Simulation summary

[Sc(C₂O₄)₂(H₂O)₃]⁻ dissolved in water, pentagonal bipyramidal, singlet, ligand bound by 4 carboxyl O; ligand, in any protonation state: oxalate by ωB97M-V/SMD//B3LYP-D4 with no outer waters -> min. WBI, Sc–O(ligand carboxyl) 0.38, greatest Wiberg BO of any Sc–O(carboxy) bond 0.45, lowest Sc–OH2 Wiberg bond index 0.30, largest Wiberg index between scandium and any aqua ligand 0.32
gallium nitride, defect pair of a vacant N site and In substituting for Ga, charge +2, spin 1/2, about Cs symmetry, nucleus: In with 3 N at 2.10 to 2.11 Å, part of the defect and with the most spin by PBEsol on HSE06 geometries -> e²Qq/h of ¹¹⁵In 383 MHz, spin-up minus spin-down electron count in the atom's Voronoi cell 0.215 electrons
amorphous Ga-Zn oxide (Ga:Zn = 1:5), O atom (neighbours Zn at 1.94 Å (which has 4 O), Zn at 2.02 Å (4 O), Zn at 2.07 Å (4 O), Zn at 2.10 Å (4 O), Zn at 2.28 Å (5 O); 2.67 Å from the defect) at interstitial H (charge -1; as H on metal; nearest metals Zn at 1.7 Å, Zn at 1.8 Å, Zn at 2.8 Å, Zn at 3.3 Å and Zn at 3.4 Å) by HSE06 on r2SCAN geometries (remark: such values missed their lab check; a learned potential made the glass; usually not the lowest form at this charge) -> ¹⁷O quadrupole coupling C_Q (eQV_zz/h) 1.43 MHz, electric-field-gradient (EFG) asymmetry η 0.49
Si adatom on MoSi₂(103) (C11b, Mo/Si-terminated), ideal cut by PBEsol (remark: the same calculation in r2SCAN missed its lab check on pure metals' adatoms; this ideal face wouldn't be stable in equilibrium) -> migration energy along [010] 0.56 eV, saddle-point energy for migration along [010] relative to the path's lowest metastable state 0.33 eV, diffusion barrier E_m perpendicular to [010] 0.97 eV
α-aluminum oxide, defect pair of Zr substituting for Al and F substituting for O, charge -1, spin 1/2, about C1 symmetry, nucleus: Zr with 5 O at 2.06 to 2.37 Å and 1 F at 2.11 Å, part of the defect and with the most spin by r2SCAN on HSE06 geometries (remark: not checked against measurements) -> quadrupole interaction constant eQV_zz/h for zirconium-91 -26.0 MHz
amorphous In-Ga-Zn oxide (In:Ga:Zn = 3:1:1), hydroxyl's O at interstitial H (charge +1) by LAK with a full core hole on r2SCAN geometries (remark: such values missed their lab check; a learned potential made the glass; some sites aren't minima in HSE06; some sites include a lasting rearrangement of the glass) -> mean shift of the O K-edge absorption onset relative to the same atom in the defect-free structure (32 sites) 1.98 eV, lowest value over 32 sites of the oxygen K-edge X-ray absorption onset shift, referenced to the same atom without the defect 1.02 eV, shift in the O K-edge onset energy relative to the same atom in the defect-free structure, highest value among 32 sites 2.47 eV, 1σ width of the distribution of O K-edge absorption onset shifts over 32 sites 0.36 eV, O K-edge onset shift relative to the same atom without the defect, averaged over the 5 sites bonded to 2 In and 1 Zn 2.01 eV, ΔE_onset(O K-edge), defect minus pristine at the same atom, mean of 13 sites bonded to 3 In 2.06 eV
P6₃mc phase of InN with 2.78% of its indium atoms replaced by germanium (8.9×10²⁰ cm⁻³), periodic array of neutral dopants, at the undoped r2SCAN lattice, no spin-orbit coupling by HSE06 on r2SCAN geometries (remark: not checked against measurements) -> E_V(doped) − E_V(undoped) with the host cores aligned -0.032 eV, spectral weight retained by the valence band edge 94 %, proportion of the VBM wavefunction residing on Ge 0.2 %, shift of the conduction band minimum on doping, referenced to the host atomic cores -0.142 eV, unfolded spectral weight of the conduction band minimum 98 %, Ge share of the CB edge 1.5 %
InAlP₂ in No. 115, Mn substituting for Al by r2SCAN with HSE06 band edges (remark: less sure for a partly filled d or f shell; this method missed its lab check) -> acceptor ionization energy (0/-) 0.63 eV, trap depth E_c − E_t (0/-) 1.63 eV
amorphous In-Zn oxide (In:Zn = 1:1), In atom (bonded to 6 O; 3.58 Å from the defect) at an O vacancy holding one H (charge +1; as H on metal; the missing O was bonded to 2 In and 2 Zn; nearest metals Zn at 1.9 Å, In at 2.1 Å, Zn at 2.6 Å, In at 3.0 Å and In at 3.6 Å) by r2SCAN (remark: not checked against measurements; a learned potential made the glass; without the cell's charged background, about 0.2 eV higher per unit of positive charge; with the core hole its sign may differ) -> initial-state contribution to the In 1s binding energy shift from the average over In atoms in the defect-free film -0.03 eV, ΔE_B(In 1s, initial state) with respect to the same site in the defect-free cell -0.01 eV
α-cristobalite SiO₂(101) surface with 4.9 single silanol groups per nm², band of the symmetric N-C stretch of CH3 bonded to N (3 modes per cell) at the reacting site after the step Hf-O-H* + Zr(NMe2)4 → Hf-O-Zr(NMe2)3* + HNMe2 (earlier: HfCl4 binds at O-H and loses Cl as HCl, then H2O replaces the grafted group's Cl with OH, releasing HCl (three times)), 1.6 nm² cell by r2SCAN+rVV10 (remark: not checked against measurements; the product may have lower forms) -> IR band intensity per simulation cell (electric field along the surface normal) 120 km/mol
the gas-phase protolysis Ti(CH3CH(CH3)O)4 + CH3OH → Ti(CH3CH(CH3)O)3(CH3O) + CH3CH(CH3)OH by transition-state theory with Eckart tunneling on PW6B95-D3(BJ)//ωB97X-D3(BJ) (remark: the same calculation in ωB97M-V missed its lab check on rates) -> base-10 logarithm of the limiting high-pressure rate constant k_∞ in cm³ molecule⁻¹ s⁻¹ at 100 °C -17.2, base-10 logarithm of the limiting high-pressure rate constant k_∞ in cm³ molecule⁻¹ s⁻¹ at 200 °C -16.8, base-10 logarithm of the limiting high-pressure rate constant k_∞ in cm³ molecule⁻¹ s⁻¹ at 300 °C -16.5, base-10 logarithm of the limiting high-pressure rate constant k_∞ in cm³ molecule⁻¹ s⁻¹ at 400 °C -16.3
cadmium telluride, Sb substituting for Cd, net spin 1 μB at charge +2 and 0 μB at charge +1 by r2SCAN (remark: one charge would lose its carrier to a band; such values missed their lab check) -> reorganisation energy λ for q = +2, starting at the q = +1 equilibrium geometry 0.16 eV, electron–phonon coupling strength (Huang–Rhys factor) in charge state +2, from the geometry of charge state +1 12, effective mode energy in charge state +2, one-dimensional +2/+1 configuration coordinate 12 meV, reorganisation energy λ for q = +1, starting at the q = +2 equilibrium geometry 0.20 eV, electron–phonon coupling strength (Huang–Rhys factor) in charge state +1, from the geometry of charge state +2 15, effective mode energy in charge state +1, one-dimensional +2/+1 configuration coordinate 13 meV
defect complex V_O + 2 F near the heterointerface of an amorphous HfO₂ film on amorphous SiO₂, 2.0 Å into the amorphous HfO2 from interface 1 by TASK (remark: one site in one model; a metastable level in HSE06; the glass itself may hold the carrier; involves a charge at which the stack's own anions bond to each other; the same calculation in HSE06 missed its lab check) -> (+2/+1) charge transition level above the a-HfO₂ VBM 0.60 eV
amorphous In-Ga-Zn oxide (In:Ga:Zn = 1:4:1), O atom (of a hydroxyl; neighbours Ga at 1.93 Å (which has 4 O), Ga at 1.98 Å (5 O); H at 1.003 Å; 1.0 Å from the defect) at interstitial H (charge +1; as a hydroxyl; nearest metals Ga at 2.3 Å, Ga at 2.4 Å, Ga at 2.7 Å, Ga at 3.0 Å and Ga at 3.0 Å) by LAK on r2SCAN geometries (remark: such values missed their lab check; a learned potential made the glass) -> ¹⁷O quadrupole coupling C_Q (eQV_zz/h) 5.00 MHz, electric-field-gradient (EFG) asymmetry η 0.62
bare Mo(110), band of the C-H stretch of CH3 bonded to Mo and Si (the lower in wavenumber of 2 such; 2 modes per cell) at the reacting site before the step Cl* + SiMe3* → SiMe3Cl (earlier: SiMe3Cl dissociates at its bond to Cl), 1.1 nm² cell by r2SCAN+rVV10 (remark: not checked against measurements) -> IR band intensity per simulation cell (electric field along the surface normal) 0.7 km/mol
reaction Co(acac)2* → Co(CH3C(O)CHC(CH2)O)(acac)* + H* on Co/Si-terminated CoSi(100) precovered with 14.1 Si per nm², 1.56 nm² cell, acac: acetylacetonate by RPBE//rev-vdW-DF2 (remark: the surface itself rearranges) -> transition-state energy referenced to the vapour-phase reactant 1.55 eV, change in apparent activation energy relative to the clean surface, both measured from the gas phase 0.91 eV
monoclinic HfO2 in P21/c, interstitial W, net spin 0 μB at charge 0 and 1 μB at charge -1 by DD-r2SCAN (remark: the spin is unsure; a lower electronic state was found; such values missed their lab check) -> reorganisation energy λ for q = 0, starting at the q = -1 equilibrium geometry 1.07 eV, electron–phonon coupling strength (Huang–Rhys factor) in charge state 0, from the geometry of charge state -1 37, effective mode energy in charge state 0, one-dimensional 0/-1 configuration coordinate 23 meV, effective mode energy in charge state -1, one-dimensional 0/-1 configuration coordinate 22 meV
amorphous oxide of Ga and Zn in the atomic ratio 1:1, Ga atom (with a share of the trapped electrons; neighbours O at 1.84 and 1.84 Å; H at 1.79 Å; nearest metal Ga at 2.31 Å; 1.44 Å from the defect) at an O vacancy holding one H (charge -1; as H on metal; the missing O was bonded to 2 Ga and 1 Zn; nearest metals Ga at 1.4 Å, Ga at 2.0 Å, Zn at 2.0 Å, Ga at 3.3 Å and Ga at 3.5 Å) by r2SCAN (remark: not checked against measurements; a learned potential made the glass; metals trap two of the electrons; includes a lasting rearrangement of the glass; without the cell's charged background, about 0.2 eV higher per unit of positive charge; with the core hole its sign may differ) -> initial-state contribution to the Ga 1s binding energy shift from the average over Ga atoms in the defect-free film -0.03 eV, ΔE_B(Ga 1s, initial state) with respect to the same site in the defect-free cell 0.32 eV
the reaction Hf(CpH)Cl* → HfCl* + CpH* on Hf/N-terminated HfN(100) by rev-vdW-DF2 (remark: this method puts whole depositions too far uphill) -> reaction energy E_rxn, non-interacting separate adsorbates 1.09 eV
five-coordinate site of GaF₃(011̄2), ligand transfer F* + SOCl2 → Cl* + SOFCl, which hands Cl to a top Ga atom (originally bonded to 5 F), 2.01 nm² cell by HSE06-D3(BJ)//r2SCAN+rVV10 (remark: not checked against measurements) -> energy of the deepest well located, relative to the separated reactants -1.52 eV
ScAl in No. 221, vacancy-mediated Mn diffusion, on Al's site, paired with a vacancy of Al by r2SCAN (remark: not checked against measurements; the whole cell distorts, so it may depend on the cell's size; an upper bound; activation energies built on it missed their lab check) -> migration barrier in all three dimensions 2.76 eV, energy of the highest solute–vacancy exchange transition state above the lowest-energy solute–vacancy pair 1.41 eV
Ga₂O₃ in the amorphous phase, O atom (neighbours Ga at 1.82 Å (which has 5 O), Ga at 1.82 Å (4 O), Ga at 1.93 Å (5 O)), defect-free, quenched sample 7, 1 eV broadening, energy scale calibrated to ZnO's measured peak by LAK with a full core hole on r2SCAN geometries (remark: such values missed their lab check; a learned potential made the glass) -> O K-edge absorption onset at a cross section of 0.25 Mb 533.12 eV, centroid energy of the O K-edge absorption spectrum between 528 and 548 eV 539.19 eV, energy position of peak 1 of 3 in the O K-edge X-ray absorption near-edge structure 534.5 eV, O K-edge XAS peak position (peak 2 of 3) 538.1 eV, O K-edge absorption peak energy (3rd of 3 peaks) 543.7 eV
non-crystalline In–Ga–Zn oxide with [In]:[Ga]:[Zn] = 1:1:4, Zn atom (bonded to 3 O; to 4 O without the defect; 1.76 Å from the defect) at an O vacancy holding one H (charge -1; as H on metal; the missing O was bonded to 1 In and 2 Zn; nearest metals Zn at 1.6 Å, Zn at 1.8 Å, In at 1.8 Å, Zn at 2.8 Å and In at 2.9 Å) by r2SCAN (remark: such values missed their lab check; a learned potential made the glass; metals trap two of the electrons, and in HSE06 such forms are almost never as stable as charge +1) -> ⁶⁷Zn NMR quadrupolar coupling parameter C_Q 17.7 MHz, electric-field-gradient (EFG) asymmetry η 0.31
bare tetragonal SrTiO3(001), TiO2-ended, ordered monolayer of the amine C18H39N (R-NH2 → RNH2*, R = octadecyl), 3.3 molecules per nm², 1 per cell by rev-vdW-DF2 (remark: this kind of calculation missed its lab check; such changes were mostly too negative) -> ΔΦ (vacuum level shift, no band bending) -2.09 eV